Simulation summary

Ir4SiGe (P-6m2) by RPBE => V/N 15 Å^3/atom